Task: estimate the transition-state theory on r²SCAN+rVV10 (no better than guessing on published processes) result for the initial uptake of PCl3 with no inhibitor on bare Si(100), with buckled dimers (p(2×2)) versus amorphous Si3N4 with 4.3 NH2 and 4.3 NH per nm² (partial pressure of the precursor: 10 Pa) (remark: this method missed its lab check on sticking probabilities; first steps on ideal surfaces, not a film's selectivity; one patch of a glass that a learned potential made; the slab has a lower form; this approach missed its lab check on selectivity; uptake on bare Si may be too high).
Answer: log10 of the uptake rate on bare Si over that on Si3N4 (400 °C) 1.4, log10 of the uptake rate on bare Si over that on Si3N4 (500 °C) 1.8 and log10 of the uptake rate on bare Si over that on Si3N4 (600 °C) 2.0